Computed values

## MoSeS/MoSTe vdW heterojunction
r2SCAN+rVV10 with HSE06 band edges results
Ec(MoSeS) - Ec(MoSTe): -0.992 eV

## PtS2/MoS2 vdW heterojunction
r2SCAN+rVV10 with HSE06 band edges results
Ec(PtS2) - Ec(MoS2): -0.0994 eV

## ZrSSe/BiBrTe vdW heterojunction
r2SCAN+rVV10 with HSE06 band edges results
Ec(ZrSSe) - Ec(BiBrTe): -0.381 eV

## MoS2/PtSTe vdW heterojunction
r2SCAN+rVV10 with HSE06 band edges results
Ec(MoS2) - Ec(PtSTe): -0.294 eV

## PtO2/PdS2 vdW heterojunction
r2SCAN+rVV10 with HSE06 band edges results
Ec(PtO2) - Ec(PdS2): -0.614 eV

## MoO3/TeO2 vdW heterojunction
r2SCAN+rVV10 with HSE06 band edges results
remark: unreliable, as it has next to no gap
Ec(MoO3) - Ec(TeO2): -2.58 eV

## MoTeS/PdSe2 vdW heterojunction
r2SCAN+rVV10 with HSE06 band edges results
Ec(MoTeS) - Ec(PdSe2): -0.963 eV

## WSSe on HfS2
r2SCAN+rVV10 with HSE06 band edges results
Ec(WSSe) - Ec(HfS2): 1.52 eV